First-principles data

Crystal; Case; Functional; Remark; Result
the reaction CH3NH2* → CH2NH2* + H* on Ru(10-11); -; RPBE//rev-vdW-DF2; not checked against measurements; reaction energy with each species adsorbed separately -0.04 eV
amorphous sp²-bonded BN; reaction B-N + HF → B-F + H-N of one molecule with one B-N bond, mean over 3 typical bonds; rev-vdW-DF2 on r2SCAN+rVV10 geometries; "the same calculation in r2SCAN+rVV10 missed its lab check on reaction energies; the glass is a bond-switching model; many such bonds gave no path; at some sites the attacked bond doesn't fully break"; reaction energy ΔE referenced to the isolated molecule and the bare glass, negative if favorable -0.59 eV
Mo (110), bare; "reaction [C4H9S]* + Ru(tmm)(CO)3 → [C4H9S]Ru(tmm)(CO)2* + CO (Ru(tmm)(CO)3 = tricarbonyl(trimethylenemethane)ruthenium) at a full inhibitor layer of butanethiol (bound by BuSH → C4H9S* + ½ H2; 5.9 per nm²), less one molecule per cell,, 1.54 nm² cell"; optB88-vdW//r2SCAN+rVV10; not checked against measurements; energy change of reaction from isolated reactants to adsorbed products 0.41 eV
the reaction CH2CHOH* → CH2COH* + H* on Rh(111); -; RPBE//rev-vdW-DF2; not checked against measurements; reaction energy with each species adsorbed separately -0.29 eV
AlH(CH3)2Br_ads → Al(CH3)2Br_ads + H_ads on aluminum-terminated Al3Ta(110); -; RPBE//rev-vdW-DF2; this method puts whole depositions too far uphill; reaction energy with each species adsorbed separately 0.28 eV
Cu (111), bare; reaction Mo(NtBu)2(NMe2)2 → Mo(NtBu)2(NMe2)* + NMe2* (Mo(NtBu)2(NMe2)2 = bis(tert-butylimido)bis(dimethylamido)molybdenum), 1.48 nm² cell; r2SCAN+rVV10; not checked against measurements; reaction energy to the adsorbed products relative to the separated reactants (annealed surface) -2.28 eV
elementary step CH2NC* + * → CHNC* + H* on Ir(111); -; RPBE//rev-vdW-DF2; not checked against measurements; reaction energy with each species adsorbed separately 0.40 eV
elementary step WI2* + * → WI* + I* on W(110); -; r2SCAN+rVV10//rev-vdW-DF2; "this method puts whole depositions too far uphill; a bond is so stretched that an adsorbate may be little more than its pieces; a pose with a barely broken bond is lower"; reaction energy with each species adsorbed separately 0.20 eV
Si32P4O74 supercell representing PSG with Si/P = 8; reaction P-O + HF → P-F + H-O of one molecule with one P-O bond, mean over 3 typical bonds; rev-vdW-DF2 on r2SCAN+rVV10 geometries; "the same calculation in r2SCAN+rVV10 missed its lab check on reaction energies; the glass is a bond-switching model"; reaction energy ΔE referenced to the isolated molecule and the bare glass, negative if favorable -0.04 eV
the reaction SiH2N(C(CH3)(NCH3))(CH3)* → SiHN(C(CH3)(NCH3))(CH3)* + H* on Ni/Si-terminated NiSi(111); -; r2SCAN+rVV10//rev-vdW-DF2; "not checked against measurements; the surface itself rearranges"; reaction energy with each species adsorbed separately -0.41 eV
the reaction CNH* → CN* + H* on Al/Ir-terminated IrAl(110); -; optB88-vdW//rev-vdW-DF2; not checked against measurements; reaction energy with each species adsorbed separately 0.01 eV
amorphous Al2O3 surface bearing 7.2 OH groups per nm²; "reaction O-H* + MoCl5 → O-MoCl4* + HCl at a full inhibitor layer of pivalic acid (bound by tBuCOOH + OH* → C5H9O2* + H2O; 3.6 per nm²), less one molecule per cell,, 1.11 nm² cell"; optB88-vdW//r2SCAN+rVV10; "not checked against measurements; one patch of a glass that a learned potential made; the slab has a lower form"; E(separated products) − E(separated reactants) 0.06 eV
conversion of the adsorbed aluminum complex Al(acac)(CH3) to Al(CH3)* and acac* on NiAl(110) terminated by a plane of aluminum and nickel atoms; acac: acetylacetonate; rev-vdW-DF2; this method puts whole depositions too far uphill; reaction energy with each species adsorbed separately 0.86 eV
unpassivated clean InN(11-20) surface; reaction Sc (adatom) + In (top layer) → Sc (top layer) + In (adatom) (an adatom's exchange into the top layer), 1.40 nm² cell; RPBE//r2SCAN+rVV10; not checked against measurements; reaction energy (ΔE_rxn) -3.31 eV
amorphous SrTiO3; reaction Sr-O + H2O → Sr-OH + H-O of one molecule with one Sr-O bond, mean over 3 typical bonds; rev-vdW-DF2 on r2SCAN+rVV10 geometries; "the same calculation in r2SCAN+rVV10 missed its lab check on reaction energies; a learned potential made the glass; the search is unsure in glasses with a metal; at some sites the attacked bond doesn't fully break"; reaction energy ΔE referenced to the isolated molecule and the bare glass, negative if favorable 0.07 eV
2×1 reconstruction of the clean Si(001) surface; "reaction PH3(g) → PH2* + H* (dissociative adsorption; PH2 goes to the Si atom and H to the Sb atom) at the two atoms of one dimer (bare Si and bare Sb), 2.36 nm² cell"; r2SCAN+rVV10; not checked against measurements; E_rxn (product vs. separated reactants) -0.60 eV
otherwise hydrogen-covered (0001) face of 4H-SiC with bilayer steps; reaction Cl* + H* → HCl(g) (recombinative desorption) at an atom of a step's edge and a top atom bonded to it (C-Cl and Si-H), 2.62 nm² cell; rev-vdW-DF2//r2SCAN+rVV10; "not checked against measurements; other bonds change too; the surface rearranged as it relaxed"; E_rxn to fully separated products 1.78 eV
Si4O5N2 in non-crystalline form; reaction Si-N + HF → Si-F + H-N of one molecule with one Si-N bond, at one 1.84 Å bond picked for a low product, with the attacked Si bonded to 3 O and 1 N, and the leaving N to 3 Si at angles of 110° and 142° to the bond; r2SCAN on r2SCAN+rVV10 geometries; "the same calculation in r2SCAN+rVV10 missed its lab check on reaction energies; a learned potential made the glass"; reaction energy ΔE referenced to the isolated molecule and the bare glass, negative if favorable -2.79 eV
reaction Ti(N(CH3)2)Cl2* → Ti(N(CH3)2)Cl* + Cl* on N/Ti-terminated TiN(100); -; rev-vdW-DF2; this method puts whole depositions too far uphill; reaction energy with each species adsorbed separately 0.75 eV
Si3N4 in non-crystalline form; reaction Si-N + H2S → Si-SH + H-N of one molecule with one Si-N bond, at one 1.78 Å bond picked for a low transition state, with the attacked Si bonded to 4 N, and the leaving N to 3 Si at angles of 108° and 112° to the bond; rev-vdW-DF2 on r2SCAN+rVV10 geometries; "the same calculation in r2SCAN+rVV10 missed its lab check on reaction energies; a learned potential made the glass; other bonds change too; the molecule splits at another bond first; the attacked bond doesn't fully break"; reaction energy ΔE referenced to the isolated molecule and the bare glass, negative if favorable 2.32 eV
amorphous HfO2 surface bearing 6.7 OH groups per nm²; reaction Ru(EtCp)2 → Ru(EtCp)* + EtCp* (Ru(EtCp)2 = bis(ethylcyclopentadienyl)ruthenium), 1.19 nm² cell; HSE06-D3(BJ)//r2SCAN+rVV10; "not checked against measurements; one patch of a glass that a learned potential made"; energy change of reaction from isolated reactants to adsorbed products 1.43 eV
CH3C(CH3)NCCH3_ads → CH3C(CH2)NCCH3_ads + H_ads on silicon-terminated CoSi2(111); -; optB88-vdW//rev-vdW-DF2; not checked against measurements; reaction energy with each species adsorbed separately 0.20 eV
silicon (100) surface, 2×1 dimer reconstruction, with one hydrogen atom on each dimer atom; reaction Si-H* + RuCpEt(CO)2 → Si-Ru(C5H5)(CO)2* + C2H6 (RuCpEt(CO)2 = dicarbonyl(cyclopentadienyl)(ethyl)ruthenium), 1.18 nm² cell; rev-vdW-DF2//r2SCAN+rVV10; not checked against measurements; "energy change of reaction from isolated reactants to adsorbed products -1.91 eV; E(separated products) − E(separated reactants) -1.68 eV; ΔE_des (gaseous product) 0.22 eV"
Si0.5Ge0.5(100)(2×1) with one H per dimer atom; etch step H(g) → H (on the site's own Si), with the surface's Ge-Si parted (the first reaction of H• near the Si-Ge dimer bond of (*Ge)(*GeH)(*Si)SiH), at a site where one Si atom starts bonded to H at 1.49, Si at 2.36, Ge at 2.40, Ge at 2.45 Å, 1.22 nm² cell; HSE06-D3(BJ)//r2SCAN+rVV10 with a ωB97M-V cluster correction; "not checked against measurements; one random arrangement of the alloy"; product energy with respect to the separated reactants -1.12 eV